orthorhombic Sn2In9Sr3 (No. 71) by r2SCAN => Vzz(Sn) -9.51 ×10²¹ V/m², asymmetry parameter of the electric field gradient at Sn 0.46
hexagonal Ga3PdNi2Sc3 (No. 189) by r2SCAN => Vzz(Ga) -5.62 ×10²¹ V/m², asymmetry parameter of the electric field gradient at Ga 0.91, Ga quadrupolar coupling constant CQ (absolute value) 23.3 MHz, highest nuclear quadrupole resonance frequency of gallium 13.1 MHz
rhombohedral Ga3AgCs2F12 (No. 166) by r2SCAN => Vzz(Ga) -8.41 ×10²¹ V/m², asymmetry parameter of the electric field gradient at Ga 0.09, Ga quadrupolar coupling constant CQ (absolute value) 34.8 MHz, highest nuclear quadrupole resonance frequency of gallium 17.4 MHz
monoclinic BaRb4Ge3O9 (No. 5) by r2SCAN => Vzz(Ba) -7.94 ×10²¹ V/m², asymmetry parameter of the electric field gradient at Ba 0.42, Ba quadrupolar coupling constant CQ (absolute value) 45.3 MHz, highest nuclear quadrupole resonance frequency of barium 23.3 MHz
trigonal FeAg2F8 (No. 164) by r2SCAN+U => Vzz(Ag) 15.2 ×10²¹ V/m², asymmetry parameter of the electric field gradient at Ag 0.00, Vzz(Fe) 2.76 ×10²¹ V/m², asymmetry parameter of the electric field gradient at Fe 0.00
Mg2Al7 (P-31m) by r2SCAN => Vzz(Mg) 0.04 ×10²¹ V/m², asymmetry parameter of the electric field gradient at Mg 0.00, Mg quadrupolar coupling constant CQ (absolute value) 0.208 MHz, highest nuclear quadrupole resonance frequency of magnesium 0.062 MHz
hexagonal CoZrGe (No. 189) by r2SCAN => Vzz(Zr) -0.88 ×10²¹ V/m², asymmetry parameter of the electric field gradient at Zr 0.96, Zr quadrupolar coupling constant CQ (absolute value) 3.76 MHz, highest nuclear quadrupole resonance frequency of zirconium 1.00 MHz, Vzz(Co) 1.53 ×10²¹ V/m², asymmetry parameter of the electric field gradient at Co 0.25
Ba6Pt2IBr3 (C2/m) by r2SCAN+rVV10 => Vzz(I) 3.59 ×10²¹ V/m², asymmetry parameter of the electric field gradient at I 0.30, I quadrupolar coupling constant CQ (absolute value) 59.7 MHz, highest nuclear quadrupole resonance frequency of iodine 17.6 MHz
tetragonal V2Sc2Ge2N (No. 139) by r2SCAN => Vzz(Sc) -3.29 ×10²¹ V/m², asymmetry parameter of the electric field gradient at Sc 0.19, Sc quadrupolar coupling constant CQ (absolute value) 17.5 MHz, highest nuclear quadrupole resonance frequency of scandium 3.73 MHz, Vzz(V) -8.82 ×10²¹ V/m², asymmetry parameter of the electric field gradient at V 0.14
MFM-300(V) (C16H8O10V2) by r2SCAN+rVV10 => Vzz(V) -6.97 ×10²¹ V/m², asymmetry parameter of the electric field gradient at V 0.98, V quadrupolar coupling constant CQ (absolute value) 8.77 MHz, highest nuclear quadrupole resonance frequency of vanadium 1.69 MHz
orthorhombic AgCu3 (No. 65) by r2SCAN => Vzz(Ag) -0.42 ×10²¹ V/m², asymmetry parameter of the electric field gradient at Ag 0.93
hexagonal GaZr4C2P (No. 187) by r2SCAN => Vzz(Ga) -16.6 ×10²¹ V/m², asymmetry parameter of the electric field gradient at Ga 0.00, Ga quadrupolar coupling constant CQ (absolute value) 68.6 MHz, highest nuclear quadrupole resonance frequency of gallium 34.3 MHz, Vzz(C) 0.19 ×10²¹ V/m², asymmetry parameter of the electric field gradient at C 0.00